(130) orthorhombic ZnInAlO4 surface (Cmcm) by r2SCAN meta-GGA -> surface energy σ 1.35 J m⁻²